First-principles data

monoclinic TaMo (C2/m) | HSEsol | mean atomic volume 16 Å3/atom